DFT results

- the reaction Si2H6* → SiH3SiH2* + H* on Si-terminated hexagonal MoSi2(10-11): rev-vdW-DF2 (remark: the saddle is mainly another motion than the bond's breaking) Si-H distance in the transition state (breaking bond) 1.52 Å, magnitude of the transition state's imaginary frequency (rigid slab) 63 cm-1, net Bader charge on the adsorbate in the transition state -0.03 e, zero-point correction to the forward barrier -0.01 eV
- elementary step SiH2* → SiH* + H* at the Co/Si-terminated (100) surface of CoSi: rev-vdW-DF2 Si-H distance in the transition state (breaking bond) 2.51 Å, magnitude of the transition state's imaginary frequency (rigid slab) 342 cm-1, net Bader charge on the adsorbate in the transition state 0.16 e, zero-point correction to the forward barrier -0.05 eV
- dissociation of adsorbed SiH2N(CH3)2 into adsorbed SiHN(CH3)2 and adsorbed H on the Si-terminated (021) surface of C49-TiSi2 (indexed with a < c < b): rev-vdW-DF2 Si-H distance in the transition state (breaking bond) 2.02 Å, magnitude of the transition state's imaginary frequency (rigid slab) 196 cm-1, net Bader charge on the adsorbate in the transition state -0.86 e, zero-point correction to the forward barrier -0.08 eV
- SiHCl2(a) → SiCl2(a) + H(a) on the Si-terminated (10-12) face of NbSi2: rev-vdW-DF2 Si-H distance in the transition state (breaking bond) 2.16 Å, magnitude of the transition state's imaginary frequency (rigid slab) 717 cm-1, net Bader charge on the adsorbate in the transition state -0.69 e, zero-point correction to the forward barrier -0.09 eV
- SiH2OH(a) → SiHOH(a) + H(a) on the Si-terminated (110) face of Mo5Si3: rev-vdW-DF2 Si-H distance in the transition state (breaking bond) 1.86 Å, magnitude of the transition state's imaginary frequency (rigid slab) 180 cm-1, net Bader charge on the adsorbate in the transition state -0.08 e, zero-point correction to the forward barrier -0.07 eV
- the reaction SiH3Cl* → SiH2Cl* + H* on Si-terminated CoSi2(111): rev-vdW-DF2 (remark: DFT didn't follow the whole path) Si-H distance in the transition state (breaking bond) 1.53 Å, magnitude of the transition state's imaginary frequency (rigid slab) 81 cm-1, net Bader charge on the adsorbate in the transition state 0.00 e, zero-point correction to the forward barrier -0.04 eV
- SiHCl2_ads → SiCl2_ads + H_ads on silicon-terminated tetragonal WSi2(112): rev-vdW-DF2 Si-H distance in the transition state (breaking bond) 1.64 Å, magnitude of the transition state's imaginary frequency (rigid slab) 49 cm-1, net Bader charge on the adsorbate in the transition state -0.34 e, zero-point correction to the forward barrier -0.06 eV
- SiH2CH3(ads) → SiHCH3(ads) + H(ads) on Si-terminated PtSi(011) (axes b < a < c): rev-vdW-DF2 Si-H distance in the transition state (breaking bond) 2.32 Å, magnitude of the transition state's imaginary frequency (rigid slab) 158 cm-1, net Bader charge on the adsorbate in the transition state 0.00 e, zero-point correction to the forward barrier -0.05 eV
- decomposition of surface-bound SiH2N(CH3)2 to surface-bound SiHN(CH3)2 and hydrogen adatom on Mo(110): rev-vdW-DF2 Si-H distance in the transition state (breaking bond) 2.06 Å, magnitude of the transition state's imaginary frequency (rigid slab) 518 cm-1, net Bader charge on the adsorbate in the transition state -0.57 e, zero-point correction to the forward barrier -0.08 eV
- reaction of adsorbed Si2H6 with adsorbed I to form adsorbed SiH3SiH2 and HI on the Si-terminated (210) surface of HfSi (lattice constants b < c < a): rev-vdW-DF2 Si-H distance in the transition state (breaking bond) 2.55 Å, H-I distance in the transition state (forming bond) 1.68 Å, magnitude of the transition state's imaginary frequency (rigid slab) 266 cm-1, net Bader charge on the adsorbate in the transition state -0.67 e, zero-point correction to the forward barrier -0.09 eV
- decomposition of surface-bound SiHF2 to surface-bound SiF2 and hydrogen adatom on Rh(211): rev-vdW-DF2 (remark: the saddle is mainly another motion than the bond's breaking) Si-H distance in the transition state (breaking bond) 1.51 Å, magnitude of the transition state's imaginary frequency (rigid slab) 28 cm-1, net Bader charge on the adsorbate in the transition state 0.23 e, zero-point correction to the forward barrier -0.01 eV
- the reaction SiH3Br* → SiH2Br* + H* on Si-terminated TiSi(210) (axes b < c < a): rev-vdW-DF2 (remark: it probably has a faster way to split) Si-H distance in the transition state (breaking bond) 1.96 Å, magnitude of the transition state's imaginary frequency (rigid slab) 578 cm-1, net Bader charge on the adsorbate in the transition state -0.89 e, zero-point correction to the forward barrier -0.08 eV
- the reaction SiH3OC(CH3)(CHC(CH3)(O))* → SiH2OC(CH3)(CHC(CH3)(O))* + H* on Si-terminated IrSi(011) (axes b < a < c): rev-vdW-DF2 (remark: the saddle has no imaginary mode on a rigid slab; it probably has a faster way to split; the saddle is mainly another motion than the bond's breaking) Si-H distance in the transition state (breaking bond) 1.55 Å, net Bader charge on the adsorbate in the transition state -0.85 e, zero-point correction to the forward barrier 0.00 eV
- elementary step SiH3F* → SiH2F* + H* at the Si/Ti-terminated (0001) surface of Ti5Si3: rev-vdW-DF2 (remark: the saddle has no imaginary mode on a rigid slab; the program warned about an electronic state; the barrier may be too low, as DFT didn't follow the whole path; it probably has a faster way to split; the saddle is mainly another motion than the bond's breaking) Si-H distance in the transition state (breaking bond) 2.15 Å, net Bader charge on the adsorbate in the transition state -1.25 e, zero-point correction to the forward barrier -0.06 eV
- decomposition of surface-bound SiH2 to surface-bound SiH and hydrogen adatom on Ru(10-15): rev-vdW-DF2 Si-H distance in the transition state (breaking bond) 1.95 Å, magnitude of the transition state's imaginary frequency (rigid slab) 236 cm-1, net Bader charge on the adsorbate in the transition state 0.22 e, zero-point correction to the forward barrier 0.00 eV